DFT results

gaseous ScH2(NH2), name: amidodihydridoscandium by ωB97M-V//ωB97X-D3(BJ) -> ΔE_relax (cation, neutral geometry → rearranged cation geometry) -2.96 eV, E(anion//anion) − E(anion//neutral) -0.17 eV
gaseous IrF3(NH2), name: amidotrifluoroiridium by ωB97M-V//ωB97X-D3(BJ) (remark: a ground state's spin is unsure; spin-contaminated) -> E(cation//cation) − E(cation//neutral) -0.15 eV
gaseous Nb(OH)3, name: trihydroxoniobium by ωB97M-V//ωB97X-D3(BJ) (remark: a ground state's spin is unsure) -> E(cation//cation) − E(cation//neutral) -0.11 eV
gaseous GeMe3(vinyl), name: trimethyl(vinyl)germane by ωB97M-V//ωB97X-D3(BJ) -> E(cation//cation) − E(cation//neutral) -0.58 eV
gaseous FeCl, name: iron monochloride by ωB97M-V//ωB97X-D3(BJ) (remark: a ground state's spin is unsure) -> E(cation//cation) − E(cation//neutral) -0.15 eV, E(anion//anion) − E(anion//neutral) -0.04 eV
gaseous WF5Cl, name: chloropentafluorotungsten by ωB97M-V//ωB97X-D3(BJ) -> E(cation//cation) − E(cation//neutral) -1.28 eV, E(anion//anion) − E(anion//neutral) -0.39 eV
gaseous GeCl2(CO), name: carbonyldichlorogermanium by ωB97M-V//ωB97X-D3(BJ) -> E(cation//cation) − E(cation//neutral) -0.57 eV, E(anion//anion) − E(anion//neutral) -0.77 eV
gaseous tBuBr, name: tert-butyl bromide by ωB97M-V//ωB97X-D3(BJ) -> ΔE for relaxation of the cation from the neutral geometry to a weakly bound fragment complex -0.37 eV
gaseous Si(SiH3)Cl, name: chloro(silyl)silicon by ωB97M-V//ωB97X-D3(BJ) -> E(cation//cation) − E(cation//neutral) -0.41 eV, E(anion//anion) − E(anion//neutral) -0.21 eV
gaseous GeH3Br, name: bromogermane by ωB97M-V//ωB97X-D3(BJ) -> E(cation//cation) − E(cation//neutral) -0.28 eV
gaseous V(NMe2)3, name: tris(dimethylamido)vanadium by ωB97M-V//ωB97X-D3(BJ) -> E(cation//cation) − E(cation//neutral) -0.69 eV
gaseous SiH2F, name: fluorosilyl radical by ωB97M-V//ωB97X-D3(BJ) -> E(cation//cation) − E(cation//neutral) -1.04 eV, E(anion//anion) − E(anion//neutral) -0.55 eV
gaseous Al(SiH3), name: (silyl)aluminium by ωB97M-V//ωB97X-D3(BJ) -> E(cation//cation) − E(cation//neutral) -0.25 eV, E(anion//anion) − E(anion//neutral) -0.08 eV
gaseous AlCl2(StBu), name: (tert-butanethiolato)dichloroaluminium by ωB97M-V//ωB97X-D3(BJ) -> E(cation//cation) − E(cation//neutral) -0.50 eV
gaseous Et2O, name: diethyl ether by ωB97M-V//ωB97X-D3(BJ) -> E(cation//cation) − E(cation//neutral) -0.21 eV
gaseous GeCl3, name: trichlorogermyl radical by ωB97M-V//ωB97X-D3(BJ) -> E(cation//cation) − E(cation//neutral) -1.17 eV, E(anion//anion) − E(anion//neutral) -0.95 eV
gaseous ZnClBr, name: bromochlorozinc by ωB97M-V//ωB97X-D3(BJ) -> E(cation//cation) − E(cation//neutral) -0.12 eV, E(anion//anion) − E(anion//neutral) -0.90 eV
gaseous TiPhCl3, name: trichloro(phenyl)titanium by ωB97M-V//ωB97X-D3(BJ) -> E(cation//cation) − E(cation//neutral) -0.32 eV, E(anion//anion) − E(anion//neutral) -0.47 eV
gaseous MoCl3(PMe3), name: trichloro(trimethylphosphine)molybdenum by ωB97M-V//ωB97X-D3(BJ) (remark: a ground state's spin is unsure) -> E(cation//cation) − E(cation//neutral) -0.57 eV, E(anion//anion) − E(anion//neutral) -1.05 eV
gaseous XeF4, name: xenon tetrafluoride by ωB97M-V//ωB97X-D3(BJ) -> E(cation//cation) − E(cation//neutral) -0.69 eV, E(anion//anion) − E(anion//neutral) -2.00 eV
gaseous SiMe(NCO), name: (isocyanato)(methyl)silicon by ωB97M-V//ωB97X-D3(BJ) -> E(cation//cation) − E(cation//neutral) -0.42 eV, E(anion//anion) − E(anion//neutral) -0.18 eV
gaseous ZrCl3(StBu), name: (tert-butanethiolato)trichlorozirconium by ωB97M-V//ωB97X-D3(BJ) -> E(cation//cation) − E(cation//neutral) -0.43 eV, E(anion//anion) − E(anion//neutral) -0.37 eV
gaseous ZrMeF2, name: difluoro(methyl)zirconium by ωB97M-V//ωB97X-D3(BJ) -> E(cation//cation) − E(cation//neutral) -0.33 eV, E(anion//anion) − E(anion//neutral) -0.06 eV
gaseous Co(OH)2, name: dihydroxocobalt by ωB97M-V//ωB97X-D3(BJ) -> E(cation//cation) − E(cation//neutral) -0.35 eV, E(anion//anion) − E(anion//neutral) -0.23 eV